Crystal  Space group  Functional  Remark  Result
PtTi3C  #63  DFT-r2SCAN  -  electrons per atom (filled shells, Ti 3d) 2.8; band centre from the Fermi level (filled shells, Ti 3d) -2.12 eV; electrons per atom (filled shells, Pt 5d) 8.9; band centre from the Fermi level (filled shells, Pt 5d) -4.10 eV; electrons per atom (filled shells, C 2p) 3.4; band centre from the Fermi level (filled shells, C 2p) -3.41 eV
C3H19NNa2O12P2  P-1  r2SCAN+rVV10  -  gap slope with pressure 137 meV/GPa; theoretical gap slope with log volume -4.97 eV; theoretical least direct gap slope with log volume -5.05 eV; hydrostatic bulk modulus 36.3 GPa
C13H22O2  P21  r2SCAN + SOC  -  valence spin splitting 0.00 meV; conduction spin splitting 0.00 meV
Rb3(B12H12)Cl  R-3m  DFT-r2SCAN  -  mean Bader charge (Rb) 0.88 e; mean Bader charge (B) 0.50 e; mean Bader charge (H) -0.65 e; mean Bader charge (Cl) -0.86 e
Ga3Zn4PdY2  #115  DFT-r2SCAN  metallic, and in good metals electrons carry most of the heat  bulk over shear modulus 2.62; longitudinal sound speed 4.49 km/s; transverse sound speed 2.26 km/s; mean sound speed 2.53 km/s; Debye temperature 288 K; minimum lattice thermal conductivity 0.73 W/(m K)
C7H12O10PbS  #2  r2SCAN+rVV10  -  electron density of states mass 4.4 m_e; effective density of conduction states at 300 K 2.4e+20 per cm³; distance to the next conduction band 0.24 eV; hole mass 7.6 m_e; hole density of states mass 7.6 m_e; effective density of valence states at 300 K 5.3e+20 per cm³
Fe3Y2  #64  DFT-r2SCAN  -  electrons per atom (filled shells, Y 4d) 2.3; band centre from the Fermi level (filled shells, Y 4d) -1.77 eV; electrons per atom (filled shells, Fe 3d) 6.8; band centre from the Fermi level (filled shells, Fe 3d) -2.20 eV
Ti12IrIn3  P4/mmm  DFT-r2SCAN  -  volume 17.9 Å³ per atom
IrNi  #123  DFT-r2SCAN  -  states at Fermi level with spin-orbit coupling 0.91 per eV per atom; cohesive energy with spin-orbit coupling 5.44 eV/atom
Cs2AgMnCl5  Cmc21  r2SCAN+U+rVV10  -  theoretical least direct gap 3.67 eV
Pd6FeMn  #123  DFT-r2SCAN  -  log moment slope with log volume 0.18; hydrostatic bulk modulus 174 GPa
AuLa2Ge3  #12  DFT-r2SCAN  -  reflectance (450 nm) 47 %; reflectance (550 nm) 46 %; reflectance (633 nm) 48 %; reflectance (650 nm) 49 %
Zn3BaP3  #223  DFT-r2SCAN  metallic, and in good metals electrons carry most of the heat  bulk over shear modulus 5.14; longitudinal sound speed 4.25 km/s; transverse sound speed 1.67 km/s; mean sound speed 1.89 km/s; Debye temperature 203 K; minimum lattice thermal conductivity 0.55 W/(m K)
CrEr2S4  #29  DFT-r2SCAN  -  Neel temperature without 4f moments 105 K; mean field temperature without 4f moments 338 K; Curie Weiss temperature without 4f moments 316 K; magnon bandwidth 80 meV; fastest magnon speed 4.9 km/s; slowest magnon speed 0.98 km/s
Al3Ga8Y3  #71  DFT-r2SCAN  -  states at the Fermi level 0.25 per eV per atom
TlSrIO6  P-31c  DFT-r2SCAN  -  r2SCAN gap without the coupling 2.20 eV